rVV10 run on monoclinic HfV2SnS8 (No. 6) finished: formation enthalpy = -1.0 eV per atom
DFT-r2SCAN run on Ca2Pt4AuSn3 (P-4m2), neutral Ca-on-Sn antisite (5-fold site), 30-atom cell, from the pure elements finished: formation energy = 0.5 eV
DFT-r2SCAN run on monoclinic CdZn5S6 (No. 8), neutral point defect v_Zn (site 4 of 5), 24-atom supercell finished: mean outward displacement of first-shell atoms from the defect site = 0.065 Å, displacement d_max of the most displaced host atom = 0.126 Å
DFT-r2SCAN run on SrHfO3 (P4/mbm) finished: average volume per atom = 14 A^3/atom
r2SCAN+rVV10 run on hexagonal ordered Ti2CGe0.5Sn0.5 (11-20) surface (No. 187), slab thickness = 6.2 Å finished: surface energy γ = 2.5 J m-2
DFT-PBEsol run on Ta5Si3N (P63/mcm) finished: electronic DOS in a window of about ±0.4 eV centered on the Fermi energy = 0.366 states/eV per atom
DFT-r2SCAN run on Sr2Fe3O3S2 (Pbam) finished: lattice parameter a = 7.454 Å, b = 10.09 Å, lattice constant c = 3.960 Å
BEEF-vdW run on trigonal In2Ga4AsSb5 (No. 156), point defect Sn_Sb (site 3 of 5), 1/15 substitution (remark: doubtful: it includes the strain energy of another functional's geometry) finished: substitution energy E_sub = 0.8 eV
DFT-r2SCAN run on tetragonal WCo8 (001) surface (No. 139), slab thickness = 3.5 Å finished: work function Φ = 4.5 eV
DFT-r2SCAN run on hexagonal Zr3CN2 (No. 187), point defect P_N (site 1 of 2), 1/12 substitution finished: substitution energy E_sub = 2.8 eV
OFR2 run on tetragonal Y2ScAs2 (No. 127), point defect Sb_As, 1/12 substitution (remark: doubtful: it includes the strain energy of another functional's geometry) finished: substitution energy E_sub = 0.9 eV
DFT-r2SCAN run on orthorhombic MgSiN2 (Pna21), Mn substituting for Si, 1 in 8 finished: total spin moment ms of the cell = 3 μ_B, largest single-site spin moment (m_max) = 2.500 μ_B
DFT-r2SCAN run on rhombohedral NaBiTi2O6 (No. 146), neutral point defect Bi_Na, 40-atom supercell, referenced to the pure elements finished: formation energy = 4.3 eV
DFT-HSE06 run on trigonal Ta2VO6 (No. 162) (remark: doubtful: it includes the strain energy of another functional's geometry) finished: formation enthalpy = -2.8 eV per atom
DFT-HSE06 run on Ca5MgGa2 (Fmmm), neutral Ga-on-Ca antisite (14-fold site), 32-atom cell finished: electronic DOS in a window of about ±0.4 eV centered on the Fermi energy = 0.617 states/eV per atom
BEEF-vdW run on tetragonal Ta5W3 (No. 123), point defect Zr_Ta (site 3 of 3), 1/20 substitution finished: substitution energy E_sub = 0.7 eV
HSE03 run on orthorhombic Co2Pt (100) surface (No. 62), slab thickness = 7.7 Å (remark: doubtful: the cells may be in different spin or electronic states, so their differences needn't come from the stated change) finished: work function Φ = 4.5 eV
vdW-DF2 run on tetragonal Zr4MoIr3 (No. 139), neutral point defect Ir_Zr, 32-atom supercell, referenced to the pure elements (remark: doubtful: it includes the strain energy of another functional's geometry) finished: formation energy = 1.5 eV
DFT (LDA) run on monoclinic NbPd (100) surface (No. 12), slab thickness = 13.6 Å finished: electronic DOS in a window of about ±0.2 eV centered on the Fermi energy = 0.965 states/eV per atom
DFT-r2SCAN run on MgRh3B (Amm2), neutral Mg vacancy, 30-atom cell finished: electronic DOS in a window of about ±0.4 eV centered on the Fermi energy = 0.673 states/eV per atom
PET-OMat-S (machine-learned potential) run on tetragonal NpIr2Si2 (No. 129) (remark: not the ground state) finished: average volume per atom = 17 A^3/atom
rVV10 run on monoclinic Sc2I3 (No. 12), point defect Ti_Sc (4-fold site), 8.33% Ti substitution finished: total spin moment ms of the cell = 1 μ_B, largest single-site spin moment (m_max) = 0.845 μ_B
rMS-RPBEl run on cotunnite-type ZrO2 (No. 62) (remark: doubtful: it includes the strain energy of another functional's geometry) finished: formation enthalpy = -3.2 eV per atom; vs experiment: ZrO2 (monoclinic, P21/c): formation enthalpy -258.5 kcal/mol (298 K)
OFR2 run on rock-salt InSe (Fm-3m) finished: electronic DOS in a window of about ±0.4 eV centered on the Fermi energy = 0.443 states/eV per atom
DFT-r2SCAN run on orthorhombic NiSi2P3 (100) surface (No. 44), slab thickness = 3.5 Å finished: avg. NN distance rNN = 2.214 Å, separation of the film's two opposite outermost atomic planes = 3.114 Å, minimum atomic pair distance r_min = 2.180 Å
DFT-PBEsol run on orthorhombic Fe3Co3Pt2 (No. 69) finished: formation enthalpy = -0.1 eV per atom
DFT (LDA) run on Ti4AuN3 (P63/mmc), Cl substituting for N (site 1 of 2), 16.7% Cl finished: electronic DOS in a window of about ±0.4 eV centered on the Fermi energy = 0.565 states/eV per atom
DFT (LDA) run on tetragonal CdHg2SeTe2 (No. 119), vanadium-on-Cd substitution, 1/5 substitution (remark: doubtful: it includes the strain energy of another functional's geometry) finished: substitution energy E_sub = 1.4 eV
EAM (force field) run on Pt12Co2Ni (I4/m) finished: θD^el = 273.4 K
DFT-r2SCAN run on orthorhombic Sr2Ga3 (100) surface (No. 43), slab thickness = 15.6 Å finished: surface energy γ = 0.7 J m-2
MS-PBEl run on hexagonal Au3Ag3Al2 (No. 189) finished: electronic DOS in a window of about ±0.2 eV centered on the Fermi energy = 0.234 states/eV per atom
DFT-PBEsol run on Ba2AuSb, (110)-oriented film, film thickness ~12 Å, plane indexed on the ordered lattice, Bi replacing the outermost Sb atoms finished: computed minimum vertical band gap = 0.565 eV